DFT results

## clean Cu(100), ordered monolayer of the thiol C12H26S (R-SH → RS* + ½ H2, R = dodecyl), 3.94 molecules per nm², 1 per cell
rev-vdW-DF2 results
remark: this kind of calculation missed its lab check; without the metal adatoms that real thiolates bind
monolayer thickness (from the uncoated surface's top atom to the molecules', not counting H): 12.3 Å

## clean Mo(110), ordered monolayer of the alkyne C6H10 (R-C≡CH → RCC* + ½ H2, R = butyl), 4.09 molecules per nm², 2 per cell
rev-vdW-DF2 results
remark: this kind of calculation missed its lab check
monolayer thickness (from the uncoated surface's top atom to the molecules', not counting H): 5.9 Å